crystal  system  functional  remark  result
clean Si(111)-2×2 with adatoms  band of the antisymmetric Sn-H stretch of SnH3 bonded to Si (2 modes per cell) at the reacting site after the step SnH4(g) → SnH3* + H* (at an adatom and the nearest rest atom (bare Si and bare Si)), 1.5 nm² cell  DFT (PBEsol)  not checked against measurements; the product may have lower forms  surface-normal component of the infrared intensity per cell 0.2 km/mol
(101) surface of α-cristobalite SiO2 with 4.9 Q³ silanols/nm²  band of the torsion of OH bonded to Si (the higher in wavenumber of 2 such; one mode per cell) at the reacting site after the step O-Hf(C5H5)(NMe2)2* → O-HfH(C5H5)(NMe2)* + MeN=CH2 (earlier: HfCp(NMe2)3 binds at O-H and loses NMe2 as HNMe2), in-plane cell area of 1.6 nm²  DFT (PBEsol)  not checked against measurements; the product may have lower forms; less sure, as it couples to atoms that were held; rough, from few k-points  infrared band strength per cell, summed over the two in-plane axes 3.0 km/mol
AlN(0001), with OH on three in four of the top Al atoms and H2O on the rest  band of the O-H stretch of weakly hydrogen-bonded OH bonded to Al (the lower in wavenumber of 2 such; 5 modes per cell), 1.0 nm² cell  r2SCAN+rVV10  not checked against measurements; the slab has an unscreened polarization field; noisy force constants  surface-normal component of the infrared intensity per cell 39 km/mol
hydroxylated α-Al2O3(0001) surface with 15.3 bridging OH groups per nm²  band of the bend of CH bonded to two C (mixed with the C-C stretch of CH bonded to two C; bend of CH bonded to two C and Hf; the 3rd highest in wavenumber of 7 such; one mode per cell) at the reacting site after the step O-H* + Hf(MeCp)2Me(OMe) → O-Hf(MeCp)2(OMe)* + CH4, in-plane cell area of 1.4 nm²  DFT (PBEsol)  not checked against measurements; the product may have lower forms; rough, from few k-points  infrared band strength per cell, summed over the two in-plane axes 3.3 km/mol